the elementary step *BCl → *B + *Cl on Cu(111) was studied in rev-vdW-DF2, where its TS B···Cl distance (bond cleavage) equals 2.51 Å, its ν‡ (magnitude of the imaginary frequency, fixed slab) equals 145 cm⁻¹, its q_Bader(ads) at the TS equals -0.45 e and its ΔE_ZPE‡ for the forward reaction equals -0.03 eV.